Calculated properties

[r2SCAN meta-GGA] YGa (Cmcm): plasma energy = 3.26 eV, root-mean-square Fermi velocity = 4.29 ×10⁵ m/s, product of resistivity and mean free path = 20.9 ×10⁻¹⁶ Ω m², smallest intraband plasma frequency = 2.62 eV, maximum plasma frequency = 3.82 eV, electrical resistivity times electron mean free path (ρ·λ) for transport along the best axis = 15.1 ×10⁻¹⁶ Ω m²
[r2SCAN meta-GGA] CaLa2RuC4 (C2/m): plasma energy = 2.71 eV, root-mean-square Fermi velocity = 3.58 ×10⁵ m/s, product of resistivity and mean free path = 25.2 ×10⁻¹⁶ Ω m², smallest intraband plasma frequency = 2.00 eV, maximum plasma frequency = 3.34 eV, electrical resistivity times electron mean free path (ρ·λ) for transport along the best axis = 16.7 ×10⁻¹⁶ Ω m²
[r2SCAN meta-GGA] LaAu5Ga2 (Immm): plasma energy = 4.53 eV, root-mean-square Fermi velocity = 6.69 ×10⁵ m/s, product of resistivity and mean free path = 16.8 ×10⁻¹⁶ Ω m², smallest intraband plasma frequency = 4.07 eV, maximum plasma frequency = 5.01 eV, electrical resistivity times electron mean free path (ρ·λ) for transport along the best axis = 13.6 ×10⁻¹⁶ Ω m²
[r2SCAN meta-GGA] Au4InSnSb2 (I4/mmm): plasma energy = 8.37 eV, root-mean-square Fermi velocity = 12.2 ×10⁵ m/s, product of resistivity and mean free path = 9.33 ×10⁻¹⁶ Ω m², smallest intraband plasma frequency = 7.96 eV, maximum plasma frequency = 8.57 eV, electrical resistivity times electron mean free path (ρ·λ) for transport along the best axis = 8.81 ×10⁻¹⁶ Ω m²
[r2SCAN meta-GGA] Cu2AuAlS4 (I-42m): plasma energy = 2.81 eV, root-mean-square Fermi velocity = 2.64 ×10⁵ m/s, product of resistivity and mean free path = 19.0 ×10⁻¹⁶ Ω m², smallest intraband plasma frequency = 2.71 eV, maximum plasma frequency = 2.86 eV, electrical resistivity times electron mean free path (ρ·λ) for transport along the best axis = 17.9 ×10⁻¹⁶ Ω m²
[r2SCAN meta-GGA] LaRuGeF (P4/nmm): plasma energy = 2.24 eV, root-mean-square Fermi velocity = 3.45 ×10⁵ m/s, product of resistivity and mean free path = 37.0 ×10⁻¹⁶ Ω m², smallest intraband plasma frequency = 1.16 eV, maximum plasma frequency = 2.61 eV, electrical resistivity times electron mean free path (ρ·λ) for transport along the best axis = 29.2 ×10⁻¹⁶ Ω m²
[r2SCAN meta-GGA] MgRhGe (P4/nmm): plasma energy = 4.66 eV, root-mean-square Fermi velocity = 5.97 ×10⁵ m/s, product of resistivity and mean free path = 14.1 ×10⁻¹⁶ Ω m², smallest intraband plasma frequency = 4.64 eV, maximum plasma frequency = 4.67 eV, electrical resistivity times electron mean free path (ρ·λ) for transport along the best axis = 14.0 ×10⁻¹⁶ Ω m²
[r2SCAN meta-GGA] TaNbPtAu (P4mm): plasma energy = 3.39 eV, root-mean-square Fermi velocity = 2.68 ×10⁵ m/s, product of resistivity and mean free path = 12.7 ×10⁻¹⁶ Ω m², smallest intraband plasma frequency = 2.29 eV, maximum plasma frequency = 3.83 eV, electrical resistivity times electron mean free path (ρ·λ) for transport along the best axis = 10.2 ×10⁻¹⁶ Ω m²
[r2SCAN meta-GGA] Sc6Ni5Ge (Immm): plasma energy = 4.57 eV, root-mean-square Fermi velocity = 4.48 ×10⁵ m/s, product of resistivity and mean free path = 11.1 ×10⁻¹⁶ Ω m², smallest intraband plasma frequency = 4.31 eV, maximum plasma frequency = 4.85 eV, electrical resistivity times electron mean free path (ρ·λ) for transport along the best axis = 10.1 ×10⁻¹⁶ Ω m²
[r2SCAN meta-GGA] ScRh4ZnAl2 (P4/mmm): plasma energy = 4.02 eV, root-mean-square Fermi velocity = 6.75 ×10⁵ m/s, product of resistivity and mean free path = 23.4 ×10⁻¹⁶ Ω m², smallest intraband plasma frequency = 3.98 eV, maximum plasma frequency = 4.09 eV, electrical resistivity times electron mean free path (ρ·λ) for transport along the best axis = 21.9 ×10⁻¹⁶ Ω m²
[r²SCAN+rVV10] Ba2PtSb2 (C2/m): plasma energy = 2.14 eV, root-mean-square Fermi velocity = 4.06 ×10⁵ m/s, product of resistivity and mean free path = 49.0 ×10⁻¹⁶ Ω m², smallest intraband plasma frequency = 0.85 eV, maximum plasma frequency = 3.31 eV, electrical resistivity times electron mean free path (ρ·λ) for transport along the best axis = 24.1 ×10⁻¹⁶ Ω m²
[r2SCAN meta-GGA] RhZnAl3 (P21/c): plasma energy = 0.55 eV, root-mean-square Fermi velocity = 2.81 ×10⁵ m/s, product of resistivity and mean free path = 497 ×10⁻¹⁶ Ω m², smallest intraband plasma frequency = 0.26 eV, maximum plasma frequency = 0.78 eV, electrical resistivity times electron mean free path (ρ·λ) for transport along the best axis = 269 ×10⁻¹⁶ Ω m²
[r²SCAN+rVV10] Th3BSe2 (C2/m): plasma energy = 2.94 eV, root-mean-square Fermi velocity = 4.75 ×10⁵ m/s, product of resistivity and mean free path = 28.5 ×10⁻¹⁶ Ω m², smallest intraband plasma frequency = 1.94 eV, maximum plasma frequency = 3.36 eV, electrical resistivity times electron mean free path (ρ·λ) for transport along the best axis = 22.5 ×10⁻¹⁶ Ω m²
[r2SCAN meta-GGA] La5Zn4Ge (P4/mmm): plasma energy = 2.75 eV, root-mean-square Fermi velocity = 2.86 ×10⁵ m/s, product of resistivity and mean free path = 22.3 ×10⁻¹⁶ Ω m², smallest intraband plasma frequency = 1.95 eV, maximum plasma frequency = 3.07 eV, electrical resistivity times electron mean free path (ρ·λ) for transport along the best axis = 18.6 ×10⁻¹⁶ Ω m²
[r²SCAN+rVV10] YbS2Cl2 (P-1): plasma energy = 1.90 eV, root-mean-square Fermi velocity = 1.54 ×10⁵ m/s, product of resistivity and mean free path = 55.9 ×10⁻¹⁶ Ω m², smallest intraband plasma frequency = 0.11 eV, maximum plasma frequency = 3.29 eV, electrical resistivity times electron mean free path (ρ·λ) for transport along the best axis = 19.7 ×10⁻¹⁶ Ω m²
[r2SCAN meta-GGA] ZrNb4S8 (P63/mmc): plasma energy = 0.40 eV, root-mean-square Fermi velocity = 1.76 ×10⁵ m/s, product of resistivity and mean free path = 730 ×10⁻¹⁶ Ω m², smallest intraband plasma frequency = 0.38 eV, maximum plasma frequency = 0.41 eV, electrical resistivity times electron mean free path (ρ·λ) for transport along the best axis = 694 ×10⁻¹⁶ Ω m²
[r2SCAN meta-GGA] Pd16S7 (I-43m): plasma energy = 1.86 eV, root-mean-square Fermi velocity = 1.76 ×10⁵ m/s, product of resistivity and mean free path = 27.4 ×10⁻¹⁶ Ω m²
[r2SCAN meta-GGA] CaAg4Al (Cmmm): plasma energy = 6.59 eV, root-mean-square Fermi velocity = 9.14 ×10⁵ m/s, product of resistivity and mean free path = 11.3 ×10⁻¹⁶ Ω m², smallest intraband plasma frequency = 5.36 eV, maximum plasma frequency = 7.39 eV, electrical resistivity times electron mean free path (ρ·λ) for transport along the best axis = 9.24 ×10⁻¹⁶ Ω m²
[r2SCAN meta-GGA] Ni2MnGa (Fm-3m): plasma energy = 6.73 eV, root-mean-square Fermi velocity = 4.94 ×10⁵ m/s, product of resistivity and mean free path = 7.12 ×10⁻¹⁶ Ω m², transport spin polarisation = 61 %
[r2SCAN meta-GGA] TiNi14Si (P4/mmm): plasma energy = 3.22 eV, root-mean-square Fermi velocity = 1.83 ×10⁵ m/s, product of resistivity and mean free path = 12.1 ×10⁻¹⁶ Ω m², smallest intraband plasma frequency = 2.72 eV, maximum plasma frequency = 3.44 eV, electrical resistivity times electron mean free path (ρ·λ) for transport along the best axis = 11.2 ×10⁻¹⁶ Ω m²
[r2SCAN meta-GGA] ScTi3 (P63/mmc): plasma energy = 3.05 eV, root-mean-square Fermi velocity = 2.77 ×10⁵ m/s, product of resistivity and mean free path = 16.1 ×10⁻¹⁶ Ω m², smallest intraband plasma frequency = 2.76 eV, maximum plasma frequency = 3.19 eV, electrical resistivity times electron mean free path (ρ·λ) for transport along the best axis = 15.5 ×10⁻¹⁶ Ω m²
[r2SCAN meta-GGA] MoIr5Ga4 (P4/mmm): plasma energy = 5.02 eV, root-mean-square Fermi velocity = 6.39 ×10⁵ m/s, product of resistivity and mean free path = 13.8 ×10⁻¹⁶ Ω m², smallest intraband plasma frequency = 4.84 eV, maximum plasma frequency = 5.11 eV, electrical resistivity times electron mean free path (ρ·λ) for transport along the best axis = 13.2 ×10⁻¹⁶ Ω m²
[r2SCAN meta-GGA] Ti5FeIr6 (Immm): plasma energy = 3.65 eV, root-mean-square Fermi velocity = 4.07 ×10⁵ m/s, product of resistivity and mean free path = 16.8 ×10⁻¹⁶ Ω m², smallest intraband plasma frequency = 2.54 eV, maximum plasma frequency = 4.95 eV, electrical resistivity times electron mean free path (ρ·λ) for transport along the best axis = 9.01 ×10⁻¹⁶ Ω m²
[r2SCAN meta-GGA] YMgFe (C2/m): plasma energy = 3.18 eV, root-mean-square Fermi velocity = 3.55 ×10⁵ m/s, product of resistivity and mean free path = 19.8 ×10⁻¹⁶ Ω m², smallest intraband plasma frequency = 2.79 eV, maximum plasma frequency = 3.70 eV, electrical resistivity times electron mean free path (ρ·λ) for transport along the best axis = 15.4 ×10⁻¹⁶ Ω m²
[r2SCAN meta-GGA] La2Pt15Au2 (R-3m): plasma energy = 3.44 eV, root-mean-square Fermi velocity = 3.52 ×10⁵ m/s, product of resistivity and mean free path = 16.2 ×10⁻¹⁶ Ω m², smallest intraband plasma frequency = 3.26 eV, maximum plasma frequency = 3.78 eV, electrical resistivity times electron mean free path (ρ·λ) for transport along the best axis = 13.5 ×10⁻¹⁶ Ω m²
[r2SCAN meta-GGA] Cu4NiSe4 (I-42m): plasma energy = 1.87 eV, root-mean-square Fermi velocity = 2.07 ×10⁵ m/s, product of resistivity and mean free path = 31.8 ×10⁻¹⁶ Ω m², smallest intraband plasma frequency = 1.77 eV, maximum plasma frequency = 1.92 eV, electrical resistivity times electron mean free path (ρ·λ) for transport along the best axis = 30.3 ×10⁻¹⁶ Ω m²
[r2SCAN meta-GGA] HfTi3As2 (I4mm): plasma energy = 3.59 eV, root-mean-square Fermi velocity = 4.12 ×10⁵ m/s, product of resistivity and mean free path = 16.2 ×10⁻¹⁶ Ω m², smallest intraband plasma frequency = 2.09 eV, maximum plasma frequency = 4.15 eV, electrical resistivity times electron mean free path (ρ·λ) for transport along the best axis = 12.4 ×10⁻¹⁶ Ω m²
[r2SCAN meta-GGA] U5Ge4 (P63/mcm): plasma energy = 1.58 eV, root-mean-square Fermi velocity = 1.66 ×10⁵ m/s, product of resistivity and mean free path = 43.2 ×10⁻¹⁶ Ω m², smallest intraband plasma frequency = 1.11 eV, maximum plasma frequency = 2.23 eV, electrical resistivity times electron mean free path (ρ·λ) for transport along the best axis = 29.1 ×10⁻¹⁶ Ω m²
[r2SCAN meta-GGA] ZrNb4Mo5 (P4/mmm): plasma energy = 7.05 eV, root-mean-square Fermi velocity = 6.50 ×10⁵ m/s, product of resistivity and mean free path = 7.05 ×10⁻¹⁶ Ω m², smallest intraband plasma frequency = 6.08 eV, maximum plasma frequency = 7.50 eV, electrical resistivity times electron mean free path (ρ·λ) for transport along the best axis = 6.25 ×10⁻¹⁶ Ω m²
[r2SCAN meta-GGA] MnPd6Cu2 (C2/m): plasma energy = 4.15 eV, root-mean-square Fermi velocity = 3.90 ×10⁵ m/s, product of resistivity and mean free path = 14.1 ×10⁻¹⁶ Ω m², smallest intraband plasma frequency = 3.69 eV, maximum plasma frequency = 4.46 eV, electrical resistivity times electron mean free path (ρ·λ) for transport along the best axis = 12.1 ×10⁻¹⁶ Ω m²
[r2SCAN meta-GGA] ZrPdCuIn (F-43m): plasma energy = 3.93 eV, root-mean-square Fermi velocity = 5.31 ×10⁵ m/s, product of resistivity and mean free path = 17.5 ×10⁻¹⁶ Ω m²
[r2SCAN meta-GGA] Mg2Ni2In (Immm): plasma energy = 5.52 eV, root-mean-square Fermi velocity = 6.69 ×10⁵ m/s, product of resistivity and mean free path = 11.6 ×10⁻¹⁶ Ω m², smallest intraband plasma frequency = 4.20 eV, maximum plasma frequency = 6.56 eV, electrical resistivity times electron mean free path (ρ·λ) for transport along the best axis = 8.17 ×10⁻¹⁶ Ω m²